{"compound": "rhombohedral HfSiC2", "space_group": "R3m", "method": "PET-MAD-S 1.6 (machine-learned potential)", "ΔH_f [eV/atom]": -0.1}
{"compound": "trigonal SnGe2SSe2", "space_group": "P3m1", "method": "PET-OMAD-S (machine-learned potential)", "ΔH_f [eV/atom]": -0.3}